Simulation summary

[r2SCAN] UNi₂Tl₂S₄ (C2/m): formation energy per atom = -0.9 eV/atom
[r2SCAN] Pd₃Mg₂Ba (P6/mmm): formation energy per atom = -0.6 eV/atom
[r2SCAN] Al₅GaZn₆ (Cmmm): formation energy per atom = 0.1 eV/atom
[r2SCAN] Cd₂OS (P3m1): formation energy per atom = -0.9 eV/atom
[r2SCAN] Au₂Pt₅La₄ (P2/m): formation energy per atom = -1.1 eV/atom
[r²SCAN+rVV10] Ag₂ZrFr₂Po₄ (C222): formation energy per atom = -0.7 eV/atom
[r2SCAN] RuThH₆ (R-3m): formation energy per atom = -0.5 eV/atom
[r²SCAN+rVV10] CsBa2SnS4Cl (I4/mcm): formation energy per atom = -1.9 eV/atom